Q: What does PET-OMAD-S (machine-learned potential) give for BaVSbO6 (space group P312) (remark: without LO-TO splitting)?
A: The maximum zone-center phonon frequency (no LO-TO splitting) is 670 cm^-1.

Q: What does rev-vdW-DF2 give for SnZnTe2 (space group P3m1) (remark: without LO-TO splitting)?
A: The maximum zone-center phonon frequency (no LO-TO splitting) is 202 cm^-1.

Task: estimate the HSE06 result for Cu6AlGe (space group P4/mmm, No. 123) (remark: without LO-TO splitting).
Answer: maximum zone-center phonon frequency (no LO-TO splitting) 272 cm^-1

Q: What does MACE-MPA-0 (machine-learned potential) give for NaBaOH (space group P4/nmm) (remark: without LO-TO splitting)?
A: The maximum zone-center phonon frequency (no LO-TO splitting) is 1062 cm^-1.

Task: estimate the SevenNet-l3i5 (machine-learned potential) result for Ni5InP (space group P4/mmm) (remark: without LO-TO splitting).
Answer: maximum zone-center phonon frequency (no LO-TO splitting) 346 cm^-1

Q: What does PET-OMat-S (machine-learned potential) give for ordered Hf1.5Zr2.5Zn (space group Amm2, No. 38) (remark: without LO-TO splitting)?
A: The maximum zone-center phonon frequency (no LO-TO splitting) is 186 cm^-1.

Q: What does PBEsol give for Ba2ScTaO6 (space group P4/mmm, No. 123) (-1.5% [001] uniaxial strain, lateral dimensions fixed) (remark: without LO-TO splitting)?
A: The maximum zone-center phonon frequency (no LO-TO splitting) is 790 cm^-1.

Task: estimate the MACE-MPA-0 (machine-learned potential) result for SrNiF4 (space group Cmcm, No. 63) (remark: without LO-TO splitting).
Answer: maximum zone-center phonon frequency (no LO-TO splitting) 541 cm^-1

Task: estimate the PET-MAD-S 1.6 (machine-learned potential) result for delta-titanium hydride (space group Fm-3m, No. 225) (remark: doubtful: the cells may differ in a second way, such as a distortion that only some of them made, so their differences needn't come from the stated change; without LO-TO splitting).
Answer: maximum zone-center phonon frequency (no LO-TO splitting) 1327 cm^-1

Q: What does r2SCAN give for Pt2MoTeSe5 (space group Cm) (remark: doubtful: it relaxed to a cell whose proportions differ from the given one's by over 8%; without LO-TO splitting)?
A: The maximum zone-center phonon frequency (no LO-TO splitting) is 313 cm^-1.

Q: What does r2SCAN give for ordered Sn0.5Si0.5Pb3 (space group Amm2, No. 38) (remark: without LO-TO splitting)?
A: The maximum zone-center phonon frequency (no LO-TO splitting) is 196 cm^-1.

Q: What does PET-OMat-S (machine-learned potential) give for Ni3ZnAg2Cu9 (space group Cm, No. 8) (remark: without LO-TO splitting)?
A: The maximum zone-center phonon frequency (no LO-TO splitting) is 256 cm^-1.

Task: estimate the N12 result for KBiF6 (potassium hexafluorobismuthate) (space group R-3, No. 148) (remark: without LO-TO splitting).
Answer: maximum zone-center phonon frequency (no LO-TO splitting) 536 cm^-1

Q: What does PET-OMat-S (machine-learned potential) give for HgScAu (space group P-62m, No. 189) (remark: without LO-TO splitting)?
A: The maximum zone-center phonon frequency (no LO-TO splitting) is 169 cm^-1.

Q: What does LDA give for Li2HgSnS2Se2 (space group Fmm2, No. 42) (remark: without LO-TO splitting)?
A: The maximum zone-center phonon frequency (no LO-TO splitting) is 451 cm^-1.

Task: estimate the PBEsol result for LuCrRh6 (space group P4/mmm, No. 123) (remark: without LO-TO splitting).
Answer: maximum zone-center phonon frequency (no LO-TO splitting) 250 cm^-1